{"compound": "WGe2", "space_group": "Pnma", "method": "r2SCAN", "stiffness coefficient c44 [GPa]": 130, "stiffness coefficient c55 [GPa]": 136, "stiffness coefficient c66 [GPa]": 144}